According to RPBE//r2SCAN+rVV10, the reaction Si2H6(g) → SiH3* + SiH3* (dissociative adsorption; the two halves go to the two atoms of one dimer) at whichever two nearby dimer atoms give the lowest path (bare Ge and bare Ge) on clean Ge(001)-2×1 at an in-plane strain of −3.0% (2.41 nm² cell) (remark: not checked against measurements) has an adsorption energy before reaction (negative if bound) of 0.23 eV and an E(product) − E(separated reactants) of -0.97 eV.